BN (space group F-43m), XPS N 1s signal
functional: hybrid DFT (HSE06)
electron binding energy with the valence band edge E<sub>v</sub> taken as zero: 395.93 eV

BaMn<sub>2</sub>(P<sub>2</sub>O<sub>7</sub>)<sub>2</sub> (space group P-1), XPS Ba 3d5/2 signal
functional: r2SCAN+U
electron binding energy with the valence band edge E<sub>v</sub> taken as zero: 777.83 eV

2H-MoTe<sub>2</sub> (space group P6<sub>3</sub>/mmc), XPS Mo 3d signal, reference: molybdenum, in space group 229
functional: DFT (r2SCAN)
electron binding energy with the valence band edge E<sub>v</sub> taken as zero: 227.66 eV
core-level shift: -0.24 eV
initial-state contribution to the binding energy shift: -0.20 eV
BE shift due to core-hole screening: -0.04 eV

SrBi<sub>2</sub>O<sub>6</sub> (space group P-31m), XPS Sr 3d5/2 signal
functional: hybrid DFT (HSE06)
electron binding energy with the valence band edge E<sub>v</sub> taken as zero: 128.89 eV

Bi<sub>2</sub>MoO<sub>6</sub> (space group Pca2<sub>1</sub>), XPS O 1s signal
functional: hybrid DFT (HSE06)
electron binding energy with the valence band edge E<sub>v</sub> taken as zero: 526.90 eV

cinnabar-type HgO, XPS Hg 4f7/2 signal
functional: hybrid DFT (HSE06)
electron binding energy with the valence band edge E<sub>v</sub> taken as zero: 97.25 eV

CH<sub>4</sub>CsN<sub>3</sub> (space group Pnma), XPS C 1s signal
functional: hybrid DFT (HSE06)
electron binding energy with the valence band edge E<sub>v</sub> taken as zero: 285.41 eV

Ba<sub>3</sub>WO<sub>6</sub> (space group Fm-3m), XPS Ba 3d signal, reference: barium, in space group 229
functional: DFT (r2SCAN)
electron binding energy with the valence band edge E<sub>v</sub> taken as zero: 778.59 eV
core-level shift: -1.91 eV
initial-state contribution to the binding energy shift: -3.75 eV
BE shift due to core-hole screening: 1.84 eV

ordered Sc<sub>0.25</sub>Al<sub>0.75</sub>N (space group Cm), XPS Al 2p signal, reference: aluminium, in space group 225
functional: DFT (r2SCAN)
electron binding energy with the valence band edge E<sub>v</sub> taken as zero: 71.44 eV
core-level shift: -1.26 eV
initial-state contribution to the binding energy shift: -2.97 eV
BE shift due to core-hole screening: 1.71 eV

brownmillerite Sr<sub>2</sub>In<sub>2</sub>O<sub>5</sub> (space group Ima2), XPS In 3d signal, reference: indium, in space group 139
functional: DFT (r2SCAN)
electron binding energy with the valence band edge E<sub>v</sub> taken as zero: 443.27 eV
core-level shift: -0.63 eV
initial-state contribution to the binding energy shift: -2.32 eV
BE shift due to core-hole screening: 1.69 eV

Ba<sub>3</sub>BiN (space group P6<sub>3</sub>/mmc), XPS Ba 3d5/2 signal
functional: hybrid DFT (HSE06)
electron binding energy with the valence band edge E<sub>v</sub> taken as zero: 775.37 eV

SrAg<sub>2</sub>V<sub>4</sub>O<sub>12</sub> (space group P4/nbm), XPS V 2p signal, reference: vanadium, in space group 229
functional: DFT (r2SCAN)
electron binding energy with the valence band edge E<sub>v</sub> taken as zero: 514.84 eV
core-level shift: 2.74 eV
initial-state contribution to the binding energy shift: 1.14 eV
BE shift due to core-hole screening: 1.60 eV

palmierite-type Ba<sub>3</sub>Nb<sub>2</sub>O<sub>8</sub>, XPS Nb 3d signal, reference: niobium, in space group 229
functional: DFT (r2SCAN)
electron binding energy with the valence band edge E<sub>v</sub> taken as zero: 203.43 eV
core-level shift: 1.13 eV
initial-state contribution to the binding energy shift: -1.18 eV
BE shift due to core-hole screening: 2.31 eV

BiScUO<sub>6</sub> (space group P-31c), XPS Sc 2p3/2 signal
functional: hybrid DFT (HSE06)
electron binding energy with the valence band edge E<sub>v</sub> taken as zero: 398.47 eV

Al<sub>2</sub>O<sub>3</sub> (space group Pbcn), XPS Al 2p3/2 signal
functional: hybrid DFT (HSE06)
electron binding energy with the valence band edge E<sub>v</sub> taken as zero: 71.08 eV

scheelite-type ZrGeO<sub>4</sub>, XPS Zr 3d signal, reference: zirconium, in space group 194
functional: DFT (r2SCAN)
electron binding energy with the valence band edge E<sub>v</sub> taken as zero: 179.97 eV
core-level shift: 1.17 eV
initial-state contribution to the binding energy shift: -0.94 eV
BE shift due to core-hole screening: 2.11 eV

ordered InAs<sub>0.5</sub>P<sub>0.5</sub> (space group I-42d), XPS In 3d5/2 signal
functional: hybrid DFT (HSE06)
electron binding energy with the valence band edge E<sub>v</sub> taken as zero: 441.19 eV

Ca<sub>2</sub>GeO<sub>4</sub> (space group Pnma), XPS O 1s signal, reference: IrO2, in space group 136
functional: DFT (r2SCAN)
electron binding energy with the valence band edge E<sub>v</sub> taken as zero: 528.09 eV
core-level shift: -1.91 eV
initial-state contribution to the binding energy shift: -4.04 eV
BE shift due to core-hole screening: 2.13 eV

Aurivillius-phase SrBi2Ta2O9 (space group Cmc21), Sr 3d5/2 core level
functional: hybrid DFT (HSE06)
electron binding energy with the valence band edge E<sub>v</sub> taken as zero: 129.36 eV

Li<sub>4</sub>Ta<sub>3</sub>NbO<sub>12</sub> (space group R3), XPS Ta 4f7/2 signal
functional: hybrid DFT (HSE06)
electron binding energy with the valence band edge E<sub>v</sub> taken as zero: 22.35 eV

SrCu<sub>2</sub>O<sub>2</sub> (space group I4<sub>1</sub>/amd), XPS O 1s signal
functional: hybrid DFT (HSE06)
electron binding energy with the valence band edge E<sub>v</sub> taken as zero: 528.09 eV

Li<sub>8</sub>TaNb<sub>7</sub>O<sub>24</sub> (space group R3), XPS O 1s signal
functional: hybrid DFT (HSE06)
electron binding energy with the valence band edge E<sub>v</sub> taken as zero: 526.11 eV

K2NiF4-type La<sub>2</sub>NiO<sub>4</sub>, XPS O 1s signal, reference: IrO2, in space group 136
functional: DFT (r2SCAN)
electron binding energy with the valence band edge E<sub>v</sub> taken as zero: 529.27 eV
core-level shift: -0.73 eV
initial-state contribution to the binding energy shift: -1.82 eV
BE shift due to core-hole screening: 1.09 eV

CuIn<sub>2</sub>AsTe<sub>2</sub> (space group I-4m2), XPS Cu 2p3/2 signal
functional: hybrid DFT (HSE06)
electron binding energy with the valence band edge E<sub>v</sub> taken as zero: 929.93 eV

6H-Ba<sub>4</sub>Ta<sub>2</sub>O<sub>9</sub> (space group P6<sub>3</sub>/m), XPS Ta 4f signal, reference: tantalum, in space group 229
functional: DFT (r2SCAN)
electron binding energy with the valence band edge E<sub>v</sub> taken as zero: 23.07 eV
core-level shift: 1.47 eV
initial-state contribution to the binding energy shift: -0.60 eV
BE shift due to core-hole screening: 2.07 eV

ordered W<sub>0.75</sub>Mo<sub>0.25</sub>Se<sub>2</sub> (space group P-6m2), XPS Se 3d5/2 signal
functional: hybrid DFT (HSE06)
electron binding energy with the valence band edge E<sub>v</sub> taken as zero: 53.50 eV

Föppl-structure Li<sub>2</sub>O<sub>2</sub>, XPS O 1s signal, reference: IrO2, in space group 136
functional: DFT (r2SCAN)
electron binding energy with the valence band edge E<sub>v</sub> taken as zero: 530.78 eV
core-level shift: 0.78 eV
initial-state contribution to the binding energy shift: -1.44 eV
BE shift due to core-hole screening: 2.22 eV

CsCrCl<sub>3</sub> (space group C2/c), XPS Cs 3d signal, reference: caesium, in space group 229
functional: DFT (r2SCAN)
electron binding energy with the valence band edge E<sub>v</sub> taken as zero: 725.29 eV
core-level shift: -1.31 eV
initial-state contribution to the binding energy shift: -2.75 eV
BE shift due to core-hole screening: 1.44 eV

trirutile NiSb<sub>2</sub>O<sub>6</sub>, XPS O 1s signal, reference: IrO2, in space group 136
functional: DFT (r2SCAN)
electron binding energy with the valence band edge E<sub>v</sub> taken as zero: 529.47 eV
core-level shift: -0.53 eV
initial-state contribution to the binding energy shift: -2.10 eV
BE shift due to core-hole screening: 1.56 eV

AgHg<sub>2</sub>AlSe<sub>4</sub> (space group I-42m), XPS Hg 4f7/2 signal
functional: hybrid DFT (HSE06)
electron binding energy with the valence band edge E<sub>v</sub> taken as zero: 98.12 eV

Bi<sub>12</sub>SnO<sub>20</sub> (space group I23), XPS Bi 4f signal, reference: bismuth, in space group 166
functional: DFT (r2SCAN)
electron binding energy with the valence band edge E<sub>v</sub> taken as zero: 157.05 eV
core-level shift: 0.05 eV
initial-state contribution to the binding energy shift: -1.14 eV
BE shift due to core-hole screening: 1.20 eV

grattarolaite (Fe<sub>3</sub>O<sub>3</sub>(PO<sub>4</sub>)), XPS Fe 2p3/2 signal
functional: r2SCAN+U
electron binding energy with the valence band edge E<sub>v</sub> taken as zero: 711.05 eV